Simulation summary

[DFT (LDA)] Fe₂SrPAs (space group I4mm): formation energy = -0.84 eV per atom
[DFT (r2SCAN)] Hg₅S₂SeTe₂ (space group I-4m2): formation energy = -0.20 eV per atom
[revTPSS] TlPdMg₄ (space group I422) (remark: doubtful: it includes the strain energy of another functional's geometry): formation energy = -0.19 eV per atom
[DFT (PBEsol)] HfSH₂ (space group R3m): formation energy = -0.99 eV per atom
[mBEEF] CoAg₂Ba₂O₂Se₂ (space group I4/mmm) (remark: doubtful: it includes the strain energy of another functional's geometry): formation energy = -1.40 eV per atom
[DFT (PBEsol)] Zr3Pd4Sb4 (space group I-42m): formation energy = -0.76 eV per atom
[DFT (LDA)] Nb₂Ca₃O₈ (space group R-3m) (remark: doubtful: it includes the strain energy of another functional's geometry): formation energy = -3.20 eV per atom
[DFT (r2SCAN)] cobalt carbodiimide (space group P6₃/mmc): formation energy = 0.18 eV per atom
[PET-OMat-S+D3(BJ) (machine-learned potential)] K4Na2AsP (space group P-6m2): formation energy = -0.37 eV per atom
[SevenNet-l3i5 (machine-learned potential)] La3SnO (space group Pm-3m): formation energy = -1.55 eV per atom
[r²SCAN+D4] orthorhombic silicon disulfide (space group Ibam): formation energy = -0.81 eV per atom; vs expt.: formation enthalpy = -250.6 kJ/mol, or -0.8658 eV/atom (298 K)
[DFT (LDA)] AlZr₂Sc (space group P4/mmm): formation energy = -0.22 eV per atom
[PBEsol+D3(BJ)] H₂Mg₂O₃ (space group P-3m1): formation energy = -2.14 eV per atom
[DFT (PBEsol)] Hf₂Ba₃O₇ (space group I4/mmm): formation energy = -3.31 eV per atom
[PET-OMAD-S (machine-learned potential)] RbNa2Sc3S6 (space group Cm): formation energy = -1.74 eV per atom
[DFT (PBEsol)] Ti₆CN₅ (space group R32): formation energy = -1.34 eV per atom
[DFT (r2SCAN)] MoGe (space group P2₁3): formation energy = -0.08 eV per atom
[DFT (PBEsol)] Ag₂TiHf (space group P4mm): formation energy = -0.11 eV per atom
[DFT (LDA)] Cd2Zn2STe3 (space group Pmm2) (remark: doubtful: it includes the strain energy of another functional's geometry): formation energy = -0.42 eV per atom
[DFT (r2SCAN)] Zn₂CdBeSe₄ (space group Cm): formation energy = -0.80 eV per atom
[MACE-MPA-0 (machine-learned potential)] KLi3O2 (space group Pn-3m): formation energy = -1.28 eV per atom
[DFT (PBEsol)] AuLuO₂ (space group P6₃/mmc): formation energy = -2.22 eV per atom
[PBEsol+D3(BJ)] MgCa₂H₆ (space group P-3m1): formation energy = -0.61 eV per atom
[DFT (LDA)] In₄N₃As (space group Pmm2): formation energy = -0.07 eV per atom
[DFT (r2SCAN)] Sn₃CdCaO₈ (space group Cm): formation energy = -2.00 eV per atom
[PET-OMAD-S (machine-learned potential)] HfZr2As4 (space group I-42d): formation energy = -0.94 eV per atom
[WC] TiNaKRbOF₅ (space group Imm2) (remark: doubtful: it includes the strain energy of another functional's geometry): formation energy = -3.04 eV per atom
[RPA@r²SCAN] Ti₃ZrN₂ (space group Amm2): formation energy = -1.27 eV per atom
[MACE-MPA-0 (machine-learned potential)] Sc4HfZrIn2 (space group I4/mmm): formation energy = -0.23 eV per atom
[DFT (PBEsol)] RbGeP (space group R3m): formation energy = -0.26 eV per atom
[TM] boron phosphide (space group R-3m): formation energy = -0.30 eV per atom; vs expt.: BP (cubic, F-43m): formation enthalpy = -29 kcal/mol (295 K, from violet phosphorus)
[hybrid DFT (HSE06)] HgNi₂Sc₃ (space group P4/mmm): formation energy = -0.51 eV per atom